Simulation summary

bilayer of GaSe-type Ga2SSe (Se-Ga-Ga-S from the bottom) on HfS2 with its upper layer shifted 7/12 of the cell's long diagonal from AbC CaaC stacking, labels start at the bottom plane, anions in upper case, common lattice imposed by strain, AbC AbbA falls at 1/3 by r²SCAN+rVV10 (remark: not checked against measurements) -> energy relative to AbC AbbA stacking 13.81 meV per unit cell, interlayer distance between facing atomic planes 3.277 Å, dipole potential step (upper vacuum relative to lower vacuum) -180.7 mV
bilayer of GaSe-type GaInS2 (S-In-Ga-S from the bottom) on ZrS2 in AbC CaaC stacking, stacking listed bottom to top, anions in uppercase, layers strained to a common in-plane lattice constant by DFT (LDA) (remark: not checked against measurements) -> energy relative to AbC AbbA stacking 64.32 meV per unit cell, interlayer distance between facing atomic planes 3.424 Å, dipole potential step (upper vacuum relative to lower vacuum) 530.1 mV
a bilayer of GaSe-type GaInS2 (S-In-Ga-S from the bottom) on SnSe2 with its upper layer shifted 7/12 of the cell's long diagonal from AbC CaaC stacking, sites lettered from the bottom, anions in capitals, strained to a common lattice, AbC AbbA is at 1/3 by r²SCAN+rVV10 (remark: not checked against measurements) -> energy relative to AbC AbbA stacking 8.67 meV per unit cell, interlayer distance between facing atomic planes 3.202 Å, dipole potential step (upper vacuum relative to lower vacuum) 325.4 mV